Simulation summary

Compound  Space group  Case  Theory  Theoretical band gap [eV]
Ta-Pd-Pt compound TaPd₂Pt  P4/mmm  lattice parameters set to VPd₂Pt values  HISS  0.0